Simulation summary

NbRh6Sn (P4/mmm) / DFT-r2SCAN / interband imaginary permittivity ε″ at 0.5 eV 60 / interband imaginary permittivity ε″ at 0.75 eV 49 / interband imaginary permittivity ε″ at 1 eV 55 / interband imaginary permittivity ε″ at 1.25 eV 50 / interband imaginary permittivity ε″ at 1.5 eV 46 / interband imaginary permittivity ε″ at 2 eV 39
Sc3CoRh2 (P4/mmm) / DFT-r2SCAN / interband imaginary permittivity ε″ at 3 eV 11 / interband imaginary permittivity ε″ at 5 eV 14